Within transition-state theory on rev-vdW-DF2//r²SCAN+rVV10, the reaction [C2H3O2]* + MoO2Cl2 → Cl* + [C2H3O2]MoO2Cl at a full inhibitor layer of acetic acid (bound by AcOH + OH* → C2H3O2* + H2O; 3.4 per nm²), less one molecule per cell, on a-SiO2 with a surface OH coverage of 4.1 per nm² (10 Pa gas pressure, 1.45 nm² cell) (remark: not checked against measurements; one patch of a glass that a learned potential made; the slab has a lower form; with estimated vibrations) is found to have a log10 of the rate constant of the reaction from the adsorbed state in s⁻¹ (400 °C) of 2.0.
The reaction tBuCOOH → C5H9O2* + H* (by C-H scission; tBuCOOH = pivalic acid) on bare Cu(111) (0.88 nm² cell, gas at 10 Pa) was studied in transition-state theory on rev-vdW-DF2//r²SCAN+rVV10 (remark: this method missed its lab check on sticking probabilities; with estimated vibrations), where its log10 of the rate constant of the reaction from the adsorbed state in s⁻¹ (250 °C) equals -1.6.